| Crystal | Symmetry | Method | Volume per atom [Å³ per atom] |
|---|---|---|---|
| ZrSc₂Pt₃Zn₃ | Amm2, #38 | HSE06 | 17 |